Calculated properties

1. tetragonal ZnIn2SnAs4 (space group I-42m, No. 121), Au atom occupying a Zn lattice site (Au_{Zn}), on 1 of 4 sublattice sites: GGA-PBEsol energy of substitution 1.0 eV
2. orthorhombic InGa5Al2N8 (space group C222, No. 21), O atom occupying a N lattice site (O_{N}) (next to 1 Al, 2 Ga and 1 In), on 1 of 16 sublattice sites: OFR2 (remark: doubtful: it includes the strain energy of another functional's geometry) energy of substitution -0.9 eV
3. tetragonal La2Pd2O5 (space group P4_2/m, No. 84), Ag atom occupying a Pd lattice site (Ag_{Pd}), on 1 of 8 sublattice sites: GGA-PBEsol energy of substitution 1.2 eV
4. tetragonal Ti2FePt (space group P4/mmm, No. 123), Ta atom occupying a Ti lattice site (Ta_{Ti}), on 1 of 16 sublattice sites: GGA-PBEsol energy of substitution 0.6 eV
5. rhombohedral CaYS2 (space group R-3m, No. 166), Mg atom occupying a Ca lattice site (Mg_{Ca}), on 1 of 7 sublattice sites: HSE06 energy of substitution 2.0 eV
6. tetragonal Sr2IrNi3Sn4 (space group P-4m2, No. 115), Pd atom occupying a Ni lattice site (Pd_{Ni}) (4-fold site), on 1 of 12 sublattice sites: BEEF-vdW (remark: doubtful: it includes the strain energy of another functional's geometry) energy of substitution -0.8 eV
7. tetragonal silver indium ditelluride (space group I-42d, No. 122), Sb atom occupying an In lattice site (Sb_{In}), on 1 of 10 sublattice sites: GGA-PBEsol energy of substitution 1.4 eV
8. YPt2Cu (space group I4/mmm), Ta substituting for Y, 1 in 8: GGA-PBEsol (remark: doubtful) energy of substitution 0.5 eV
9. tetragonal HfZrPd2Cu2Al2 (space group P-4m2, No. 115), Ga atom occupying an Al lattice site (Ga_{Al}) (site 1 of 2), on 1 of 8 sublattice sites: GGA-PBEsol energy of substitution 0.3 eV
10. tetragonal HfTiNi2Cu2In2 (space group P-4m2, No. 115), Tl atom occupying an In lattice site (Tl_{In}) (site 1 of 2), on 1 of 8 sublattice sites: HSE06 energy of substitution 0.8 eV
11. orthorhombic InAl4PAs4 (space group Imm2, No. 44), Mg atom occupying an Al lattice site (Mg_{Al}) (site 2 of 4), on 1 of 20 sublattice sites: GGA-PBEsol energy of substitution 0.8 eV
12. monoclinic Cd6SSe3Te2 (space group Pm, No. 6), Bi atom occupying a Te lattice site (Bi_{Te}) (site 1 of 2), on 1 of 8 sublattice sites: MACE-MPA-0 (machine-learned potential) energy of substitution 1.5 eV